DFT results

HSE06 (partly with r2SCAN force constants) + T-matrix gives Pd on Si's site in 3C-SiC (space group F-43m) (charge +2) (remark: not checked against measurements; the defect's scattering is probably a little low; a weak resonance can come from the cell's size; from a small supercell, whose images affect the defect strongly) a resonant phonon-scattering frequency of 4.3 THz.